Calculated properties

## interstitial O near the interface of amorphous Al2O3 on bixbyite In2O3(001), 1.9 Å into the amorphous Al2O3 from interface 2, bonded to 2 Al + 1 In at charge +2, bonded to 4 Al at charge -2
TASK results
remark: one site in one model; shallow levels aren't counted; the defect moves or rebonds away from this site; its depth differs with its charge
stable charge state with the Fermi level at the valence band maximum of bixbyite In2O3: 1 e
thermodynamically stable charge state q at E_F = E_c of bixbyite In2O3: -2 e